{"formula": "AcZnPO", "sg": "R-3m", "case": "neutral O interstitial, 32-atom cell", "xc": "HSE06 hybrid DFT", "calculated widest gap in the density of states around E_F [eV]": 1.678, "calculated energy gap between occupied and unoccupied states [eV]": 1.678}
{"formula": "trigonal SrCaAu2Zn2", "sg": "P-3m1", "case": "(11-20) facet, film 6.8 angstroms in thickness", "xc": "HSE06 hybrid DFT", "calculated E_gap [eV]": 0.00}